DFT results

crystal, case, functional, remark, energy relative to the polar o-phase (Pca2_1) [meV per formula unit]
"tetragonal P42/nmc Hf₀.₅Zr₀.₅O₂ with Sr and Ta substituting 3.12% and 6.25% of the cations, respectively", "stress-free, one quasi-random Zr15Hf14Ta2SrO64 cell", DFT (LDA), "the same calculation in r2SCAN+rVV10 missed its lab check; the tetragonal cell is distorted, and is tetragonal only on average", 26.3
co-substituted antipolar Pbca-HfO₂ with Y at a cation fraction of 6.25% and H at an anion fraction of 3.12%, "stress-free, one quasi-random Hf30Y2O62H2 cell", HSE06 on r2SCAN+rVV10 geometries, not checked against measurements, -9.7
"tetragonal P42/nmc HfO₂ with Al and V substituting 6.25% and 6.25% of the cations, respectively", "stress-free, one quasi-random Hf28Al2V2O64 cell", DFT-r2SCAN, "the same calculation in r2SCAN+rVV10 missed its lab check; the tetragonal cell is distorted, and is tetragonal only on average", -13.5
"P21/c Hf₀.₂₅Zr₀.₇₅O₂ with 12.5% of the cations replaced by Y, charge-balanced by O vacancies at 3.12% site concentration", "stress-free, one quasi-random Zr21Hf7Y4O62 cell", HSE06 on r2SCAN+rVV10 geometries, not checked against measurements; a more distorted form of the stress-free polar phase is lower, -59.2
tetragonal P42/nmc Hf₀.₅Zr₀.₅O₂ co-doped with Y on 6.25% of cation sites and H on 3.12% of anion sites, "stress-free, one quasi-random Hf15Zr15Y2O62H2 cell", HSE06 on r2SCAN+rVV10 geometries, the same calculation in r2SCAN+rVV10 missed its lab check, 42.1
"antipolar orthorhombic (Pbca) ZrO₂ with Al on 12.5% of the cation sites and compensating vacancies on 3.12% of the O sites, the dopants filling adjacent cation planes in turn normal to the polar phase's b axis", "stress-free, Zr28Al4O62 cell", DFT-r2SCAN, not checked against measurements; the polar phase is strongly distorted, 23.3
"tetragonal P42/nmc ZrO₂ with Y and W substituting 6.25% and 3.12% of the cations, respectively", "stress-free, one quasi-random Zr29Y2WO64 cell", DFT-PBEsol, the same calculation in r2SCAN+rVV10 missed its lab check, 2.6
3.12 cat.% Mg-doped tetragonal Hf₀.₅Zr₀.₅O₂ (P42/nmc) with 1.56% compensating plus 1.56% uncompensated vacancies on the O sites, "stress-free, one quasi-random Zr16Hf15MgO62 cell", r2SCAN+rVV10, this method missed its lab check, 33.1
"(La, H)-codoped Pbcn HfO₂ with 3.12% of the cations replaced by La and 1.56% of the anions by H", "stress-free, one quasi-random Hf31LaO63H cell", DFT-r2SCAN, not checked against measurements, 23.4
monoclinic (P21/c) Hf0.5Zr0.5O2 with Tm on 12.5% of the cation sites and compensating vacancies on 3.12% of the O sites, "stress-free, one quasi-random Hf14Zr14Tm4O62 cell", r2SCAN+rVV10, not checked against measurements, -15.6
antipolar o-HfO₂ (Pbca) with 6.25% of cation sites occupied by Sr and 12.5% by Ta, "stress-free, one quasi-random Hf26Ta4Sr2O64 cell", r2SCAN+rVV10, not checked against measurements, -17.5
P21/c monoclinic phase of Hf₀.₅Zr₀.₅O₂ with La dopants on 12.5% of cation sites and W co-dopants on 6.25%, "stress-free, one quasi-random Hf13Zr13La4W2O64 cell", r2SCAN+rVV10, not checked against measurements; the monoclinic phase is strongly distorted, -27.6
P21/c monoclinic phase of ZrO₂ with Sc dopants on 3.12% of cation sites and V co-dopants on 3.12%, "stress-free, one quasi-random Zr30ScVO64 cell", DFT-r2SCAN, not checked against measurements, -45.6
antipolar orthorhombic (Pbca) Hf0.25Zr0.75O2 with Sc on 6.25% of the cation sites and compensating vacancies on 1.56% of the O sites, "stress-free, one quasi-random Zr23Hf7Sc2O63 cell", DFT-r2SCAN, not checked against measurements, -8.6
"P21/c Hf₀.₇₅Zr₀.₂₅O₂ with 6.25% of the cations replaced by La, charge-balanced by O vacancies at 1.56% site concentration", "stress-free, one quasi-random Hf23Zr7La2O63 cell", HSE06 on r2SCAN+rVV10 geometries, not checked against measurements, -36.8
"tetragonal P42/nmc HfO₂ with Ba and W substituting 6.25% and 6.25% of the cations, respectively", "stress-free, one quasi-random Hf28Ba2W2O64 cell", HSE06 on r2SCAN+rVV10 geometries, "the same calculation in r2SCAN+rVV10 missed its lab check; the tetragonal cell is distorted, and is tetragonal only on average", -12.0